Computed values

MS-B86bl predicts that tetragonal Zr4PdAg (P4/mmm, tetragonal) has a density of states within about 0.4 eV of the Fermi energy of 0.630 states/eV per atom.
r²SCAN gives a neutral vacant tantalum site in trigonal TaSn3S2Se6 (P3m1, trigonal) (supercell size: 48 atoms) a density of states within about 0.4 eV of the Fermi energy of 0.197 states/eV per atom.
optB86b-vdW predicts that Pb substituting for Sb in Mg8LaSb6 (R-3) (1 in 12) (remark: doubtful) has a density of states within about 0.4 eV of the Fermi energy of 0.185 states/eV per atom.
PBEsol predicts that trigonal Hf3Ir2CuAl3 (P31m, trigonal) has a density of states within about 0.4 eV of the Fermi energy of 0.359 states/eV per atom.
r²SCAN gives a neutral vacant aluminum site (next to 8 Al, 3 Ti and 1 W) in monoclinic TiWAl6 (C2/m, monoclinic) (supercell size: 24 atoms) a density of states within about 0.4 eV of the Fermi energy of 0.370 states/eV per atom.
HSE06 gives rhombohedral Hf3Ti4C2N5 (R3m, rhombohedral) a density of states within about 0.4 eV of the Fermi energy of 0.256 states/eV per atom.
HLE17 predicts that orthorhombic Ca4Cu3Al (Pmm2, orthorhombic) has a density of states within about 0.4 eV of the Fermi energy of 0.710 states/eV per atom.
OFR2 gives a tin atom occupying an aluminum lattice site (site 2 of 4) in rhombohedral Sr3MgAl8 (R3m, rhombohedral) (substitution level 1/32) (remark: doubtful) a density of states within about 0.4 eV of the Fermi energy of 0.529 states/eV per atom.
AM05 predicts that Cu substituting for Ti in β-Ti3Au (Pm-3n) (1 in 24) has a density of states within about 0.4 eV of the Fermi energy of 1.126 states/eV per atom.
HSE06 gives monoclinic ordered Ta0.25Nb1.75C (Cm, monoclinic) (middle impurity pair) a density of states within about 0.4 eV of the Fermi energy of 0.215 states/eV per atom.
r²SCAN predicts that a cadmium atom occupying a silver lattice site in orthorhombic PtAgF4 (Fmmm, orthorhombic) (substitution level 1/4) has a density of states within about 0.4 eV of the Fermi energy of 0.916 states/eV per atom.
optB88-vdW gives an indium atom occupying a tin lattice site in tetragonal ScPt9Sn2 (P4/mmm, tetragonal) (substitution level 1/4) a density of states within about 0.4 eV of the Fermi energy of 0.527 states/eV per atom.